According to r2SCAN on r2SCAN+rVV10 geometries, the adsorbed product of the step O-AlMe2* + O3 → O-AlMe(CH2-OOOH)* (earlier: AlMe3 monomer binds at O-H and loses Me as CH4) on (0001)-oriented α-Al₂O₃ with its surface hydroxylated to 15.3 bridging OH per nm² (coverage 0.73 per nm²) (remark: the product may have lower forms) has a ΔE_vac (adsorbate-covered minus adsorbate-free surface) of 0.93 eV. At the r2SCAN on r2SCAN+rVV10 geometries level, intact adsorbed SiH2(NMe2)2 on clean Si(100)-p(2×2) surface with asymmetric dimers (coverage 0.85 per nm²) (remark: partly dissociated, with a bond stretched by over 18%) shows a ΔE_vac (adsorbate-covered minus adsorbate-free surface) of -1.23 eV. According to r2SCAN on r2SCAN+rVV10 geometries, reacted Hf(NEtMe)4 (turned into C12H33HfN4 (with H from the slab, on O)) on α-quartz SiO2(0001) with 9.7 geminal silanols per nm² (coverage 0.70 per nm²) (remark: other products may be lower) has a ΔE_vac (adsorbate-covered minus adsorbate-free surface) of -0.57 eV. According to r2SCAN on r2SCAN+rVV10 geometries, reacted MoO2Cl2 (split into ClMoO2 (on O) and Cl (on Ga)) on amorphous InGaZnO₄ with 6.9 OH groups/nm² (coverage 0.86 per nm²) (remark: one small patch, and a learned potential made the glass; the surface is metastable, as it has a lower form; other products may be lower) has a ΔE_vac (adsorbate-covered minus adsorbate-free surface) of 0.56 eV. At the r2SCAN on r2SCAN+rVV10 geometries level, intact adsorbed SiMe3(NMe2) on hydroxylated monoclinic HfO2(-111), with 2.3 terminal OH and 2.3 bridging OH per nm² (coverage 0.76 per nm²) shows a ΔE_vac (adsorbate-covered minus adsorbate-free surface) of -0.56 eV. At the r2SCAN on r2SCAN+rVV10 geometries level, the adsorbed product of the step Ru(chd)(CO)3 → Ru(chd)(CO)2* + CO (chd = 1,3-cyclohexadiene) on β-Si₃N₄ (0001) facet functionalized with NH₂ at 6.0/nm² and NH at 6.0/nm² (coverage 0.67 per nm²) (remark: the product may have lower forms) shows a ΔE_vac (adsorbate-covered minus adsorbate-free surface) of 0.64 eV. At the r2SCAN on r2SCAN+rVV10 geometries level, intact adsorbed C2H4 on bare AlN (101̄0) substrate (coverage 1.08 per nm²) shows a ΔE_vac (adsorbate-covered minus adsorbate-free surface) of 0.10 eV.